Computed values

| Formula | System | Functional | Remark | Result |
|---|---|---|---|---|
| amorphous indium gallium zinc oxide with an atomic ratio of In:Ga:Zn = 1:1:4 | Zn atom (bonded to 4 O; 3.85 Å from the defect) at interstitial H (charge -1; as H on metal; nearest metals Ga at 1.6 Å, In at 2.2 Å, Zn at 2.5 Å, In at 3.4 Å and Ga at 3.5 Å) | HSE06 on r2SCAN geometries | such values missed their lab check; a learned potential made the glass; usually not the lowest form at this charge; includes a lasting rearrangement of the glass; the sign means little, as η is near 1 | QCC C_Q for Zn-67 -19.3 MHz |
| amorphous In-Zn oxide (In:Zn = 1:1) | Zn atom (bonded to 4 O at 1.87 to 2.05 Å), defect-free, quenched sample 1 | LAK on r2SCAN geometries | such values missed their lab check; a learned potential made the glass | QCC C_Q for Zn-67 -21.3 MHz |
| amorphous InGaZnO4 of low density (4.75 g/cm³) | Zn atom (bonded to 4 O at 1.92 to 2.07 Å), defect-free, quenched sample 8 | LAK on r2SCAN geometries | such values missed their lab check; a learned potential made the glass | QCC C_Q for Zn-67 22.7 MHz |
| amorphous indium gallium zinc oxide with an atomic ratio of In:Ga:Zn = 5:1:3 | Zn atom (bonded to 5 O at 1.93 to 2.35 Å), defect-free, quenched sample 1 | r2SCAN with semicore states | such values missed their lab check; a learned potential made the glass | QCC C_Q for Zn-67 -28.2 MHz |
| amorphous indium gallium zinc oxide with an atomic ratio of In:Ga:Zn = 1:3:2 | Zn atom (bonded to 3 O; to 4 O without the defect; 3.48 Å from the defect) at interstitial H (charge -1; as a hydroxyl; nearest metals Ga at 2.4 Å, Ga at 2.5 Å, Ga at 2.5 Å, Ga at 2.7 Å and In at 3.3 Å) | HSE06 on r2SCAN geometries | such values missed their lab check; a learned potential made the glass; it may ionize in a larger cell; metals trap two of the electrons, and in HSE06 such forms are almost never as stable as charge +1 | QCC C_Q for Zn-67 43.4 MHz |
| amorphous In-Zn oxide (In:Zn = 1:3) | Zn atom (neighbours O at 1.88, 1.90 and 2.39 Å; H at 1.75 Å; nearest metal Zn at 2.70 Å; 1.75 Å from the defect) at an O vacancy holding one H (charge +1; as H on metal; the missing O was bonded to 2 In and 2 Zn; nearest metals In at 2.1 Å, Zn at 2.2 Å, In at 2.5 Å, Zn at 2.7 Å and Zn at 2.7 Å) | LAK on r2SCAN geometries | such values missed their lab check; a learned potential made the glass; the sign means little, as η is near 1 | QCC C_Q for Zn-67 -39.3 MHz; quadrupolar asymmetry parameter η_Q 0.94 |
| amorphous indium gallium zinc oxide with an atomic ratio of In:Ga:Zn = 3:1:2 | Zn atom (bonded to 4 O; 3.01 Å from the defect) at interstitial H (charge -1; as H on metal; nearest metals Zn at 1.7 Å, In at 1.9 Å, In at 2.8 Å, Zn at 3.0 Å and Zn at 3.2 Å) | r²SCAN | such values missed their lab check; a learned potential made the glass; usually not the lowest form at this charge; includes a lasting rearrangement of the glass | QCC C_Q for Zn-67 -13.8 MHz; quadrupolar asymmetry parameter η_Q 0.28 |
| amorphous In-Ga-Zn oxide (In:Ga:Zn = 1:1:2) | Zn atom (bonded to 4 O and 1 H; to 4 O without the defect; 1.93 Å from the defect) at interstitial H (charge -1; as H on metal; nearest metals Ga at 1.6 Å, Zn at 1.9 Å, Zn at 2.3 Å, In at 3.0 Å and Zn at 3.2 Å) | r²SCAN | such values missed their lab check; a learned potential made the glass; usually not the lowest form at this charge; includes a lasting rearrangement of the glass | QCC C_Q for Zn-67 -7.3 MHz; quadrupolar asymmetry parameter η_Q 0.64 |
| a-GaZnO (Ga:Zn = 1:5) | Zn atom (bonded to 4 O at 1.95 to 2.33 Å), defect-free, quenched sample 2 | r2SCAN with semicore states | such values missed their lab check; a learned potential made the glass | QCC C_Q for Zn-67 33.4 MHz |
| amorphous indium gallium zinc oxide with an atomic ratio of In:Ga:Zn = 4:2:3 | Zn atom (bonded to 3 O at 1.89 to 1.98 Å), defect-free, quenched sample 3 | HSE06 on r2SCAN geometries | such values missed their lab check; a learned potential made the glass | QCC C_Q for Zn-67 48.5 MHz |
| a-InZnO (In:Zn = 1:5) | Zn atom (bonded to 5 O; to 4 O without the defect; 3.05 Å from the defect) at an O vacancy (charge +2; the missing O was bonded to 3 In; nearest metals In at 2.1 Å, In at 2.3 Å, In at 2.9 Å, Zn at 2.9 Å and Zn at 3.1 Å) | HSE06 on r2SCAN geometries | such values missed their lab check; a learned potential made the glass; includes a lasting rearrangement of the glass | QCC C_Q for Zn-67 -23.8 MHz |
| a-GaZnO (Ga:Zn = 1:2) | Zn atom (bonded to 4 O; 2.96 Å from the defect) at an O vacancy holding one H (charge -1; as H on metal; the missing O was bonded to 1 Ga and 3 Zn; nearest metals Zn at 1.5 Å, Zn at 1.6 Å, Zn at 1.8 Å, Zn at 2.0 Å and Zn at 3.3 Å) | HSE06 on r2SCAN geometries | such values missed their lab check; a learned potential made the glass; metals trap two of the electrons, and in HSE06 such forms are almost never as stable as charge +1 | QCC C_Q for Zn-67 20.8 MHz |
| a-InZnO (In:Zn = 1:2) | Zn atom (bonded to 3 O; 3.29 Å from the defect) at an O vacancy holding two H (charge +2; as one H on metal and a hydroxyl; the missing O was bonded to 2 In and 2 Zn; nearest metals Zn at 2.0 Å, In at 2.1 Å, In at 2.6 Å, Zn at 3.0 Å and Zn at 3.0 Å) | r²SCAN | such values missed their lab check; a learned potential made the glass | QCC C_Q for Zn-67 53.1 MHz; quadrupolar asymmetry parameter η_Q 0.07 |
| amorphous indium gallium zinc oxide with an atomic ratio of In:Ga:Zn = 3:1:1 | Zn atom (bonded to 4 O at 1.91 to 2.03 Å) (the lower in coupling of 2 such), defect-free, quenched sample 1 | LAK on r2SCAN geometries | such values missed their lab check; a learned potential made the glass | QCC C_Q for Zn-67 -21.8 MHz |
| amorphous In-Ga-Zn oxide (In:Ga:Zn = 1:3:6) | Zn atom (neighbours O at 1.92, 1.98, 2.15, 2.22 and 2.30 Å; nearest metal Ga at 2.80 Å; 3.67 Å from the defect) at interstitial H (charge +1; as a hydroxyl; nearest metals Zn at 2.4 Å, Ga at 2.4 Å, Ga at 2.5 Å, Ga at 2.5 Å and Zn at 2.6 Å) | LAK on r2SCAN geometries | such values missed their lab check; a learned potential made the glass; includes a lasting rearrangement of the glass | QCC C_Q for Zn-67 17.8 MHz; quadrupolar asymmetry parameter η_Q 0.57 |
| a-GaZnO (Ga:Zn = 1:1) | Zn atom (bonded to 4 O; 3.46 Å from the defect) at interstitial H (charge -1; as a hydroxyl; nearest metals Ga at 2.4 Å, Zn at 2.4 Å, Zn at 2.7 Å, Zn at 3.1 Å and Zn at 3.2 Å) | HSE06 on r2SCAN geometries | such values missed their lab check; a learned potential made the glass; metals trap two of the electrons, and in HSE06 such forms are almost never as stable as charge +1; includes a lasting rearrangement of the glass | QCC C_Q for Zn-67 28.4 MHz |